{"compound": "α-Al2O3", "system": "Li dopant on an Al site (LiAl), total magnetic moment 1 μB for q = -1 and 0 μB for q = -2", "method": "HISS", "remark": "the carrier changes its orbital on the way; from an extrapolated curve; such barriers missed their lab check, and real ones can be far lower", "classical hole capture barrier at charge -2 from the configuration coordinate diagram [eV]": 0.03}
{"compound": "CH4 on an initially clean (110) surface of GaSb", "system": "non-dissociative adsorption, θ = 0.63 nm⁻²", "method": "rev-vdW-DF2//r²SCAN+rVV10", "remark": "the same calculation in r2SCAN+rVV10 missed its lab check", "adsorption energy (negative if bound) [eV]": -0.14}
{"compound": "polar orthorhombic (Pca21) HfO2 with Sc on 6.25% of the cation sites and V on 6.25% of the cation sites", "system": "unstressed, disorder represented by a single Hf28Sc2V2O64 quasirandom cell", "method": "DFT (PBEsol)", "εr^S (static, mean)": 29.1, "ε11^S (static, a = long axis)": 29.9, "static dielectric tensor component ε22 at constant strain": 28.0, "static dielectric constant along the polar c axis at fixed strain": 29.5}
{"compound": "Cu", "space_group": "Fm-3m, cubic", "system": "Rh-N pair (Rh on Cu's site and interstitial N), 108-site supercell, pair separation 3.09 Å, 3 common host neighbors, N coordinated by 6 Cu", "method": "RPBE on rescaled r²SCAN geometries", "remark": "not checked against measurements", "binding energy (positive for attraction) [eV]": -0.067}
{"compound": "LiNbO3", "space_group": "R3c, rhombohedral", "system": "(10-11) slab, LiNbO3-structured 16.9 Å slab with O at both surfaces, cut along a corrugated surface whose sides interlock by 0.60 Å, relaxed in a 1×1 cell, for the Nb atom 1.31 Å below the outermost atom on one face", "method": "DFT (r2SCAN)", "remark": "may depend on the slab's thickness; the slab may have begun to change phase, so it may depend on the thickness", "outward displacement from the ideal bulk position [Å]": -0.27, "lateral atomic relaxation from the bulk-truncated position [Å]": 1.35, "net Bader charge [e]": 2.74, "shortest Nb-O interatomic distance [Å]": 1.788}
{"compound": "GaP", "system": "H interstitial (H_i), total magnetization (μB): 1 for q = 0, 0 for q = -1, metastable minimum for q = 0", "method": "HISS", "remark": "one charge is never the lowest (negative U)", "offset ΔQ of the potential energy curve minima for charge states 0 and -1 [amu^½ Å]": 4.83, "maximum ionic displacement between the 0 and -1 charge states [Å]": 0.53}
{"compound": "CuAu-I ordered InGaAs2", "system": "S–H defect pair (S_As–H_i), In and Ga in alternate (001) planes (the real alloy is mostly random), charge 0, Cs symmetry, atom: the defect's S, with 1 Ga and 2 In as neighbours", "method": "DFT (r2SCAN)", "Einstein wavenumber ν̃_E in the stiffest direction with the remaining atoms held fixed [cm^-1]": 266, "single-atom vibrational frequency along the axis of intermediate stiffness with all other atoms frozen [cm^-1]": 262, "Einstein-oscillator wavenumber ν̃_E for one atom vibrating along its axis of smallest force constant in an otherwise rigid lattice [cm^-1]": 176}
{"compound": "zinc-blende ZnS", "system": "H interstitial (H_i)", "method": "r²SCAN with HSE06 band edges", "remark": "such peaks were too low in GaN", "PL peak position for radiative hole capture by the -1 charge state [eV]": 0.99}
{"compound": "a-InGaZnO (In:Ga:Zn = 1:3:6)", "system": "O atom (bonded to 1 Ga and 3 Zn; 3.16 Å from the defect) at an O vacancy holding one H (charge +1; as H on metal; the missing O was bonded to 4 Zn; nearest metals Zn at 1.8 Å, Zn at 2.1 Å, Zn at 2.7 Å, Zn at 2.8 Å and Ga at 3.5 Å)", "method": "HSE06 on r²SCAN geometries", "remark": "such values missed their lab check; a learned potential made the glass", "C_Q (e²qQ/h) of ¹⁷O [MHz]": 0.98}
{"compound": "wurtzite AlN", "space_group": "P63mc", "system": "Ca on Al's site next to Ti on Al's site, charge -1, spin 1/2, about Cs symmetry, nucleus: Al with 4 N at 1.86 to 1.90 Å, 3.12 Å from the atom with the most spin, mean of 2 alike", "method": "hybrid DFT (HSE06)", "remark": "the isotropic part lacks core polarization", "²⁷Al principal hyperfine constant Aii (smallest in magnitude) [MHz]": 5.98, "intermediate-magnitude principal component of A(²⁷Al) [MHz]": 7.16, "principal ²⁷Al hyperfine coupling of largest magnitude [MHz]": 9.15}
{"compound": "GaF3(01-12) with an extra GaF3 formula unit", "system": "ligand transfer F* + SiCl4 → Cl* + SiFCl3, which hands Cl to the added Ga atom (originally bonded to 6 F), periodic surface cell, 2.01 nm² in area", "method": "transition-state theory on RPBE//r²SCAN+rVV10", "remark": "r2SCAN+rVV10 missed its lab check on barriers; the barrier may be largely the molecule's release from another site", "lg(r/s⁻¹) per free surface site at 150 °C, starting from the gas at a pressure of 1 Torr": -15.3, "lg(r/s⁻¹) per free surface site at 250 °C, starting from the gas at a pressure of 1 Torr": -12.1, "lg(r/s⁻¹) per free surface site at 350 °C, starting from the gas at a pressure of 1 Torr": -9.9}
{"compound": "Sn6 cluster on freestanding monolayer MoS2 with one in 16 top S atoms missing", "system": "most stable structure located, not reacted with the substrate", "method": "HSE06+D3(BJ)//r²SCAN+rVV10", "remark": "the same calculation in r2SCAN+rVV10 missed its lab check", "mean adsorption energy per atom relative to free atoms (positive = exothermic) [eV]": 3.28}
{"compound": "near-interface Ge dangling bond with three Ge back-bonds at GeO2/Ge(001)", "system": "1.5 Å into the Ge from interface 2, total charge 0, reaction: Ge• + HF → Ge-F + H", "method": "HISS + transition-state theory with a kT/h prefactor", "remark": "one path at one site in one model; the released atom ends up bonded, not free; not checked against measurements", "lg(kf/s⁻¹), ZPE-corrected, at 125 °C": -7.3, "lg(kf/s⁻¹), ZPE-corrected, at 400 °C": 1.2, "log10 kr (s⁻¹, ZPE-corrected, T = 125 °C)": 6.5, "log10 kr (s⁻¹, ZPE-corrected, T = 400 °C)": 9.4}
{"compound": "gas-phase dissociative electron attachment e⁻ + MgCp(vinyl) → Mg(vinyl) + Cp⁻", "method": "r²SCAN-D4//ωB97X-D3(BJ)", "remark": "not checked against measurements", "reaction threshold energy from thermochemistry at 0 K [eV]": 1.79}
{"compound": "Re", "space_group": "P6_3/mmc, hexagonal", "system": "free-standing 0.22 nm thick (0001) film, 1 monolayer, 300 K, transport along [1-100]", "method": "PBEsol on rescaled r²SCAN geometries", "remark": "not checked against measurements; the relaxation wasn't fully converged", "Sharvin conductance per width GSh/W at a Fermi-level offset of -0.2 eV [G₀/nm]": 11.2, "Sharvin conductance per width GSh/W at a Fermi-level offset of -0.1 eV [G₀/nm]": 10.9, "Sharvin conductance per width GSh/W at a Fermi-level offset of +0.1 eV [G₀/nm]": 10.0, "Sharvin conductance per width GSh/W at a Fermi-level offset of +0.2 eV [G₀/nm]": 9.83}
{"compound": "Al2O3 layer on the (001) surface of silicon", "system": "Al atom (bonded to 3 O at 1.79 to 1.81 Å and 1 Al at 2.46 Å; 1.6 Å from the defect's centre; 6.9 Å into the amorphous Al2O3 from the other interface) at an O vacancy (charge 0; 6.7 Å into the amorphous Al2O3 from the interface) in a stack", "method": "PBEsol ΔSCF on HSE06 geometries", "remark": "atoms' shifts narrowly missed their lab check; one small model of the interface; includes a wider rearrangement of the stack; the frozen core made Al's shifts 12% off in test molecules", "Al 2p CLS vs. the same atom with the defect absent [eV]": -0.81, "initial-state part of the defect-induced Al 2p BE shift (same atom, with vs. without the defect) [eV]": -0.31, "final-state contribution to the Al 2p core-level shift relative to the same atom without the defect [eV]": -0.50}